DFT results

MgInAlO4 (Cm, monoclinic), O_i⁰, supercell of 28 atoms
functional: M05-2X
calculated widest DOS gap near the Fermi level EF: 7.763 eV
calculated HOMO-LUMO gap: 7.763 eV